Computed values

Formula  Method  Remark  Thermodynamic threshold energy at 0 K [eV]
Br⁻ + SnI<sub>2</sub>⁺ (rearranged) ion-pair channel of gas-phase SnBrI<sub>2</sub> under electron impact  r2SCAN-D4//ωB97X-D3(BJ)  not checked against measurements  7.11